Compound  Space group  Case  Functional  Surface energy [J/m2]
BaGa3Al  I4mm  (100) surface, 6.8 Å film  MACE-MPA-0 (machine-learned potential)  0.6
(11-20) hexagonal Cu3Ni2Pt surface  P-6m2  7.7 Å thick film  SevenNet-0 (machine-learned potential)  1.5